DFT results

At the r2SCAN meta-GGA level, triclinic Cs₂ZrBr₃Cl₃ in P1 shows a formation enthalpy of -2.18 eV per atom.